DFT results

Formula & Symmetry & System & Functional & Remark & Result \\
\hline
CoPtNi2Si4 & P2_1/m, no. 11 & - & r2SCAN & - & calculated electronic band gap 0.0 eV \\
SnGeSiN4 & Imma, no. 74 & antimony substitutional on germanium (Sb_Ge), 1 out of 4 & rSCAN & doubtful: it includes the strain energy of another functional's geometry & ΔE_sub 2.9 eV \\
In3PAsSb & P3m1 & (11-20) surface, 4.4 Å film & PBEsol & - & surface energy per unit area 0.4 J m⁻² \\
PbSiC2 & P3m1, no. 156 & neutral silicon-site vacancy (V_Si) (site 1 of 2), 32-site supercell & PBEsol & doubtful: the moment doesn't fit the electron count, so bands are partly filled on this k-mesh & total magnetic moment per cell 0.811 μB; largest atomic spin magnetic moment 0.070 μB \\
C15 Au2Na & - & neutral sodium on the gold site (Na_Au), 24-atom host supercell, Na-rich regime & PBEsol & - & ΔEf 0.1 eV \\
Ni (nickel) & Fm-3m, no. 225 & (1 1 1) surface plane, 10.0 Å thick film & LDA & - & DOS within ~0.2 eV of EF 1.738 states/eV per atom; spin polarization near EF -81.10 %; largest atomic spin magnetic moment 0.693 μB \\
NaLiTaNbO6 & R3 & - & HSE06@PBE & - & calculated electronic band gap 5.1 eV \\
TiIrO4 & Cmmm & neutral H interstitial, 24-atom cell & PBEsol & - & DOS within ~0.4 eV of EF 0.318 states/eV per atom \\